DFT results

According to hybrid DFT (HSE06), a neutral vacancy on the thallium sublattice (V_Tl) in Rb₄TlF₅ in No. 79 (periodic cell with 40 atoms) has a mean outward displacement of first-shell atoms from the defect site of 0.930 Å and a greatest distance moved by any host atom of 0.930 Å.
At the r2SCAN0 level, Pd substituting for Ag in chalcopyrite AgAlSe2 in I-42d (1 in 10) shows a theoretical maximum bandgap in the neighbourhood of the Fermi energy of 2.892 eV, a theoretical gap between the highest occupied and lowest unoccupied levels of 2.892 eV, a net magnetic moment of the simulation cell (spin only) of 1 μ_B and a largest on-site spin moment of 0.717 μ_B. Measurements on undoped AgAlSe2 (chalcopyrite, I-42d) find a band gap of 2.55 eV.
At the DFT (r2SCAN) level, a thin film exposing the (100) face of YNiSiN (film thickness ~7 Å, plane indexed on the ordered lattice, Cu replacing the outermost Ni atoms) shows a workfunction of 3.79 eV.
According to DFT (LDA), substitutional arsenic on the mercury site (As_Hg) in wurtz-stannite Cu₂HgSiS₄ (1 in every 4 substituted) has a net magnetic moment of the simulation cell (spin only) of 1 μ_B and a largest on-site spin moment of 0.596 μ_B.